DFT results

* a regular Si-Si bond near the interface of SiO2 on Si0.75Ge0.25(001) strained to Si, 1.6 Å into the Si0.75Ge0.25 from interface 1, total charge 0, reaction: Si-Si + H2S → Si-SH + H-Si: RPBE (remark: one path at one site in one model; an end point may not be fully relaxed; the reactants have a lower arrangement; not checked against measurements) formation energy of the initial state from the neutral site and gas-phase H2S 1.67 eV
* a regular Hf-O bond near the interface of monoclinic HfO2(001) on amorphous SiO2, 0.3 Å into the monoclinic HfO2 from interface 1, total charge 0, reaction: Hf-O + H2S → Hf-SH + H-O: RPBE (remark: one path at one site in one model; not checked against measurements) formation energy of the initial state from the neutral site and gas-phase H2S 1.41 eV, transition-state energy relative to the isolated neutral site and gas-phase H2S 1.96 eV, final-state energy, E_FS, with the bare neutral site and H2S in the gas phase as the energy zero 1.52 eV